1. SmSF in P4/nmm, at 600 K: DFT (r2SCAN) lattice thermal conductivity (a) 2.8 W/(m K), lattice thermal conductivity (b) 2.8 W/(m K), lattice thermal conductivity (c) 2.4 W/(m K)